Simulation summary

A Ga atom (neighbours O at 1.83, 1.83 and 1.84 Å; H at 1.60 Å; nearest metal Ga at 3.10 Å; 1.6 Å from the defect) at an O vacancy holding one H (charge +1; as H on metal; the missing O was bonded to 1 In and 2 Ga; nearest metals Ga at 1.7 Å, In at 2.0 Å, Ga at 2.6 Å, Ga at 3.3 Å and In at 3.4 Å) in a-InGaO (In:Ga = 1:2) was studied in LAK on r2SCAN geometries (remark: such values missed their lab check; a learned potential made the glass), where its quadrupole coupling C_Q of ⁷¹Ga equals -9.7 MHz and its field-gradient asymmetry η equals 0.47.